holmium tritelluride (Cmcm) by r2SCAN+rVV10 => real permittivity ε′ at 633 nm -3.4, imaginary part of the relative permittivity at 633 nm 2.7
intermetallic YTi4Ru5 (P4/mmm) by r2SCAN => real permittivity ε′ at 633 nm 15, imaginary part of the relative permittivity at 633 nm 37
titanium telluride (Ti3Te) (Pm-3m) by r2SCAN => real permittivity ε′ at 633 nm -1.7, imaginary part of the relative permittivity at 633 nm 23
intermetallic MgZrPd6 (P4/mmm) by r2SCAN => real permittivity ε′ at 633 nm 19, imaginary part of the relative permittivity at 633 nm 33
intermetallic Mg6Ir2Au (P-3m1) by r2SCAN => real permittivity ε′ at 633 nm -4.2, imaginary part of the relative permittivity at 633 nm 15
intermetallic Y4Ru2Pt (R-3m) by r2SCAN => real permittivity ε′ at 633 nm -6.9, imaginary part of the relative permittivity at 633 nm 18
intermetallic BaAu4In2 (I4/mcm) by r2SCAN => real permittivity ε′ at 633 nm -5.7, imaginary part of the relative permittivity at 633 nm 22
ScY2CSb (P4/mmm) by r2SCAN => real permittivity ε′ at 633 nm -0.24, imaginary part of the relative permittivity at 633 nm 8.4
Sn3Y8Te4Se (R-3m) by r2SCAN+rVV10 => real permittivity ε′ at 633 nm 5.7, imaginary part of the relative permittivity at 633 nm 9.8
calcium zinc germanide (CaZnGe) (P63/mmc) by r2SCAN => real permittivity ε′ at 633 nm 19, imaginary part of the relative permittivity at 633 nm 18
BaCu2Al3 (P6/mmm) by r2SCAN => real permittivity ε′ at 633 nm -8.9, imaginary part of the relative permittivity at 633 nm 25
intermetallic Sr5Mg4Al (P4/mmm) by r2SCAN => real permittivity ε′ at 633 nm -4.0, imaginary part of the relative permittivity at 633 nm 12